First-principles data

| Compound | Symmetry | Case | Method | Remark | Result |
|---|---|---|---|---|---|
| gas-phase DEA reaction SiFCl2Br + e⁻ → SiFCl2⁻ + Br | - | - | ωB97M-V//ωB97X-D3(BJ) | not checked against measurements | thermochemical threshold energy at 0 K 1.11 eV |
| amorphous SiOCN network in which 11% of the atoms are hydrogen (simulation cell Si40O40N18C10H14) | - | reaction Si-O + NH3 → Si-NH2 + H-O of one molecule with one Si-O bond, at one 1.68 Å bond picked for a low transition state, with the attacked Si bonded to 2 O, 1 N and 1 C, and the leaving O to 2 Si at an angle of 153° to the bond, with the molecule beside it, before it reacts | r²SCAN+rVV10 | the glass is a bond-switching model; other bonds change too | Bader charge of the attacked Si 3.02 e; Bader charge of the leaving O -1.64 e; Bader charge of the molecule's N -1.37 e; Bader charge of the transferred H 0.47 e |
| HF-induced Ge-H cleavage in GeH2(GeH3)-H (Ge cluster model, aqueous) | - | direct reaction in 1 M etchant without forming an adduct, 3 extra explicit solvent waters | ωB97M-V/SMD//B3LYP-D4 | this method missed its lab check | electronic energy of the reactant complex relative to the separated reactants -17.2 kJ/mol; electronic energy of the transition state relative to the separated reactants (Ge-F forms, Ge-H breaks and 4 H transfers) 99.9 kJ/mol; electronic energy of the product complex relative to the separated reactants -8.9 kJ/mol |
| InMe3 on the adsorbate-free Ni(111) surface | - | undissociated, 1.20 molecules/nm² | vdW-DF2 | the same calculation in r2SCAN+rVV10 missed its lab check; at best metastable, as a reacted form is lower in r2SCAN+rVV10 | adsorption energy (negative if bound) -0.64 eV |
| bare W(110) | - | reaction Hf(NMe2)4 → C8H23HfN4* + H* (by C-H scission; Hf(NMe2)4 = tetrakis(dimethylamido)hafnium) at a full inhibitor layer of butyl(dimethylamino)dimethylsilane (bound by SiMe2(nBu)(NMe2) → SiC8H20N* + ½ H2; 2.0 per nm²), less one molecule per cell,, 1.48 nm² cell, gas at 10 Pa | transition-state theory on rev-vdW-DF2//r²SCAN+rVV10 | not checked against measurements; other bonds change too; with estimated vibrations | log10 of the reverse rate constant in s⁻¹ (250 °C) 0.3 |
| hexagonal Pd2Si | P-62m | unsupported (0001) film with a thickness of 0.19 nm, made, 1 atomic layer, both faces Pd/Si-terminated and cut 1.75 Å above the next Pd/Si layer | RPBE on rescaled r²SCAN geometries | - | density of states at the Fermi level 0.630 states/(eV atom) |
| β-Si3N4(0001) termination carrying 6.0 NH2 + 6.0 NH per nm² | - | N atom (in Cl4H5HfN3Ta; bonded to 2 H, Ta and Hf) of the adsorbed product of the step Hf-N-H* + TaCl5 → Hf-N-TaCl4* + HCl (earlier: HfCl4 binds at N-H and loses Cl as HCl, then NH3 replaces the grafted group's Cl with NH2, releasing HCl (three times)), at a coverage of 0.67/nm² | r²SCAN+rVV10 | the product may have lower forms | bond length N-H 1.02 Å; bond length N-Ta 2.24 Å; bond length N-Hf 2.24 Å; height above the adsorbate-free surface's top heavy atom 2.6 Å |
| a-In–Ga–Zn–O with cation ratio In:Ga:Zn = 3:1:2 | - | mean spectrum of 8 random O atoms, sample 4, generated by quenching, no defect introduced, smeared by 1 eV, energy axis anchored to the peak position measured for ZnO | r²SCAN with half a core hole | not checked against measurements; a learned potential made the glass | peak cross-section of the O K-edge absorption (1st of 2 peaks) 0.86 Mb; peak cross-section of the O K-edge absorption (2nd of 2 peaks) 0.89 Mb |
| amorphous Si46N32C26H28 (SiCN:H, [H] = 21 at.%) | - | one Xe atom, at the bottleneck of one simulation cell, in a ring of 6 Si, 3 C and 3 N atoms, centered 1 Å from the nearest atom of the unperturbed glass, shortest contact Xe–H 2.07 Å | r²SCAN on r²SCAN+rVV10 geometries | not checked against measurements; the glass is a bond-switching model | barrier to permeation (highest point of the easiest path through the glass, relative to the free gas) 7.94 eV; barrier to diffusion (highest point of the easiest path through the glass, relative to the lowest site) 7.20 eV |
| amorphous SiO2 with a methylated surface, used as a model of SiOCH, having 2.8 Si-CH3 and 1.4 OH per square nanometer | - | methoxytrimethylsilane adsorbed, surface cell area 1.45 nm², p = 10 Pa | transition-state theory on r²SCAN+rVV10 | not checked against measurements; one patch of a glass that a learned potential made; the slab may have a lower form | log10 of the equilibrium fractional coverage by the intact molecule, ignoring reactions (250 °C) -6.3 |
| amorphous HfO2 with 6.7×10¹⁴ OH/cm² | - | reaction HfCl4 → HfCl3* + Cl* at a full inhibitor layer of 2,2,6,6-tetramethyl-3,5-heptanedione (enol) (bound by Hthd + OH* → C11H19O2* + H2O; 1.7 per nm²), less one molecule per cell,, surface cell area 1.19 nm², p = 10 Pa | transition-state theory on rev-vdW-DF2//r²SCAN+rVV10 | not checked against measurements; one patch of a glass that a learned potential made; with estimated vibrations | log10 of the rate constant of the reaction from the adsorbed state in s⁻¹ (250 °C) 8.6 |
| rutile-phase TiO2 containing 2 Y in place of Ti and 1 vacant O site per 8 formula units | - | most stable configuration found, pseudomorphic (110) film on RuO2, Cm symmetry, parent rutile axes a ≤ b, monodomain, 0 K, fixed strain | DFT-PBEsol | the same calculation in r2SCAN+rVV10 missed its lab check; the rutile cell is partly reconstructed; for one orientation of the dopants; the cell is polar, so this may be a frozen ferroelectric's response; r2SCAN+rVV10 missed a lab check of how strain shifts anatase's soft mode; undoped rutile TiO2 comes out much too soft | polarization induced by 1 MV/cm (normal to the film, in the softer sense) 1.05 μC/cm²; energy density stored at 1 MV/cm (normal to the film, in the softer sense) 0.53 J/cm³ |
| N on O's site in amorphous In-Ga-Zn oxide (In:Ga:Zn = 2:3:1) | - | at an O site originally bonded to Ga at 1.86 Å, In at 2.05 Å, Ga at 2.23 Å | DFT-HSE06 | a learned potential made the glass; not checked against measurements, and a related check on crystals missed; a single hole may be bound too weakly; one site in one model; may include the glass's own relaxation | effective correlation energy U -0.53 eV |
| reaction Ru(CO)4* → Ru(CO)3* + CO* on Al-terminated RuAl(100) precovered with 3.7 C2H5 per nm² | - | 1.07 nm² surface supercell | harmonic transition-state theory on RPBE//rev-vdW-DF2 | the layer rearranges into a higher form than its reference, and a lower one may exist; may be too fast, as any rise to the separated fragments isn't counted | log10 of the reaction probability per collision from the gas (300 °C, if the layer doesn't block it) -7.3 |
| hexagonal GaN | - | substitutional As on the N site, charge +1, spin 1/2, about C1 symmetry, nucleus: Ga with 4 N at 1.96 to 1.97 Å, 3.27 Å from the atom with the most spin | DFT-HSE06 | the isotropic part lacks core polarization | principal ⁶⁹Ga hyperfine value (smallest in size) -16.0 MHz; principal ⁶⁹Ga hyperfine value (middle in size) -19.1 MHz; principal ⁶⁹Ga hyperfine value (largest in size) -19.7 MHz |
| gas-phase bond fission of ZrCl(OH)2 yielding Zr(OH)2 + Cl | - | - | ωB97M-V//ωB97X-D3(BJ) | not checked against measurements; a ground state's spin is unsure | bond dissociation energy at 0 K 5.52 eV |